EtSH adsorbed on bare Ag(111), coverage 0.87 per nm², intact | r²SCAN+rVV10 | shortest bond from adsorbate S to surface Ag: 2.66 Å | largest change in S-C bond length on adsorption: 0.011 Å